First-principles data

We ran PET-OMat-S (machine-learned potential) on alpha-quartz-type FePO4 (space group P3121) (-1.5% biaxial strain in the (11-20) plane, other dimensions held) (remark: not the ground state) and found that its energy relative to the unstrained cell is 1.264 meV/atom and its mean in-plane stress, positive in tension is -0.923 GPa.

When TiO2 (P42/mnm) is measured, the band gap is 3.03 eV (rutile, bulk). We ran GW (G0W0 from PBE) on rutile titanium dioxide (space group P4$_2$/mnm) and found that its calculated band gap is 3.14 eV.

When HfSi2O6 (space group C222) (+1.2% shear strain between [100] and [001]) is calculated with GGA-PBEsol, the energy relative to the unstrained cell is 0.118 meV/atom and the shear stress is 0.175 GPa.

We ran GGA-PBE on Co2 O4 Ru1 (space group Imma) (-1% uniaxial strain along [010]) and found that its lattice constant a is 5.572 Å, its lattice constant b is 5.897 Å, its lattice constant c is 8.657 Å, its density is 6.606 g/cm³, its mean distance to the nearest neighbour is 1.954 Å and its shortest distance from Co to its first shell of neighbours is 1.937 Å.